Simulation summary

Pt3Ta [P2_1/m] | DFT (r2SCAN) | ΔHf: -0.77 eV atom⁻¹
NpS3 [P21/m] | DFT (r2SCAN) | ΔHf: -1.45 eV atom⁻¹
F6LiRbSi [P3m1] | DFT (r2SCAN) | ΔHf: -3.32 eV atom⁻¹
NiPtZn2 [P4/mmm] | DFT (r2SCAN) | ΔHf: -0.44 eV atom⁻¹
Li2MgSn [F-43m] | DFT (r2SCAN) | ΔHf: -0.40 eV atom⁻¹
AlNi2Si [P2_1] | DFT (r2SCAN) | ΔHf: -0.57 eV atom⁻¹
InMgPtSc [F-43m] | DFT-PBEsol | ΔHf: -0.68 eV atom⁻¹
Ge2H3LiO6 [Cm] | DFT (r2SCAN) | ΔHf: -1.61 eV atom⁻¹
ZnGeTeO6 [P312] | DFT-PBE | ΔHf: -1.23 eV atom⁻¹
Sb5Sn4Te3 [P3m1], non-spin-polarized | r2SCAN+rVV10 | ΔHf: -0.12 eV atom⁻¹
HfMoSb4 [Cm] | DFT (r2SCAN) | ΔHf: -0.24 eV atom⁻¹
As4In2Sr3 [C2/c] | r2SCAN+rVV10 | ΔHf: -1.04 eV atom⁻¹
InLi5O4 [C2/m] | r2SCAN+rVV10 | ΔHf: -2.00 eV atom⁻¹
PbCl2-type barium chlorobromide [Pnma] | r2SCAN+rVV10 | ΔHf: -2.83 eV atom⁻¹
SbTeYZn [P3m1] | r2SCAN+rVV10 | ΔHf: -0.93 eV atom⁻¹
AcTe2Tl [P4/mmm] | r2SCAN+rVV10 | ΔHf: -1.21 eV atom⁻¹
ClCsF3RbSn [Pnma] | r2SCAN+rVV10 | ΔHf: -2.58 eV atom⁻¹
Be4MgS5 [I-4] | DFT (r2SCAN) | ΔHf: -1.26 eV atom⁻¹
half-Heusler MgAuSn [F-43m] | DFT (r2SCAN) | ΔHf: -0.47 eV atom⁻¹
OsSi2Y2 [C2/m] | DFT (r2SCAN) | ΔHf: -0.86 eV atom⁻¹
AgS2Sc [C2] | DFT (r2SCAN) | ΔHf: -1.43 eV atom⁻¹
B2Co3Sc [P6/mmm] | DFT (r2SCAN) | ΔHf: -0.46 eV atom⁻¹
H9LaRe [P-6m2] | DFT (r2SCAN) | ΔHf: -0.27 eV atom⁻¹
MgIn2Se4 (magnesium indium selenide) [I-4] | DFT (r2SCAN) | ΔHf: -0.93 eV atom⁻¹
AuInTh [P-62m] | DFT (r2SCAN) | ΔHf: -0.68 eV atom⁻¹
Al5AsO9 [Cmc2_1] | DFT (r2SCAN) | ΔHf: -2.95 eV atom⁻¹
Hf5CN4 [R-3m] | DFT (r2SCAN) | ΔHf: -1.75 eV atom⁻¹
CO5Sb2 [Pc] | DFT (r2SCAN) | ΔHf: -1.38 eV atom⁻¹
BeOOsRu [P3m1] | DFT (r2SCAN) | ΔHf: -1.40 eV atom⁻¹
F5K2PdRb [Pnma] | r2SCAN+rVV10 | ΔHf: -2.51 eV atom⁻¹
CsSnCl3 (caesium tin chloride) [R-3c] | r2SCAN+rVV10 | ΔHf: -1.70 eV atom⁻¹
MgSnTe2 [P4/mmm] | vdW-DF-cx | ΔHf: -0.54 eV atom⁻¹